TiN [Fm-3m], (375) surface, unreconstructed, vicinal to Ti-ended (111), second lowest-energy edge termination in PBEsol at midway chemical potentials, whose least coordinated atom is Ti with 2 neighbours, stoichiometric | r2SCAN+rVV10 on rescaled PBEsol geometries (remark: not checked against measurements; run without spin, though a magnetic state lies lower) | WF 3.86 eV [expt.: TiN (Fm-3m): work function = 3.74 eV (approximate value)]
epitaxial Cu monolayer with the in-plane lattice constant of its Pt(111) substrate | PBEsol (remark: the added element's arrangement is assumed) | WF 4.73 eV
orthorhombic NiSi [Pnma, orthorhombic], (100) face, MnP-type structure, axes b < a < c, 15.3 Å slab, with a stepped cut in a cell of 6.49 × 6.49 Å at 118° | r2SCAN (remark: may depend on the slab's thickness) | WF (the lower of its 2 distinct values) 4.80 eV | WF (the higher of its 2 distinct values) 4.91 eV
Co [Fm-3m], (111) surface, unreconstructed | PBEsol (remark: not checked against measurements) | WF 5.19 eV [expt.: Co (fcc, Fm-3m): work function = 5 eV]
cubic InP [F4̄3m, cubic], (100) face, complementary P and In terminations from cleaving a 1.48 Å interplanar gap, 20.7 Å slab, geometry optimized with 1×1 periodicity | r2SCAN (remark: the clean faces are a reconstruction, which may need heat to form; may depend on the slab's thickness) | WF (on the side cut with P outermost) 4.37 eV | WF (on the side cut with In outermost) 4.55 eV
cubic Cu [Fm3̄m, cubic], (111) cleavage through a layer of substitutional Al on Cu sites, aluminum sheet concentration 9.04/nm², equivalent to 1 in every 2 primitive planar cells, neutral supercell, split at an interlayer distance of 2.06 Å and then relaxed, Al on the exposed face | r2SCAN | WF (of the face with Al) 4.65 eV
orthorhombic TiSi₂ [Cmcm, orthorhombic], (100) face, C49 structure, axes a < c < b, 15.9 Å slab, relaxed in the 1×1 cell, a cut that shares one atomic plane's atoms between the two sides, with 1 Ti and 1 Si per cell outermost on one side and 1 Ti and 3 Si per cell on the other | r2SCAN (remark: r2SCAN probably overstates the clean faces' magnetism) | WF (on the side cut with 1 Ti and 1 Si per cell outermost) 3.83 eV | WF (on the side cut with 1 Ti and 3 Si per cell outermost) 4.38 eV
tetragonal TiAl [P4/mmm, tetragonal], (110) face, L10, slab 16.9 Å, cell 1×1, relaxed, d = 1.41 Å at the cut, Al- and Ti-terminated faces | r2SCAN (remark: r2SCAN probably overstates the clean faces' magnetism) | WF (on the side cut with Al outermost) 4.18 eV | WF (on the side cut with Ti outermost) 3.86 eV
cubic Rh [Fm3̄m, cubic], (210) face, unreconstructed (110) vicinal | r2SCAN+rVV10 on rescaled PBEsol geometries (remark: not checked against measurements; run without spin, though a magnetic state lies lower) | WF 4.66 eV [expt.: Rh (fcc, Fm-3m): work function = 4.8 eV (photoelectric)]
Au(111) under 3% biaxial tensile strain | PBEsol | WF 5.15 eV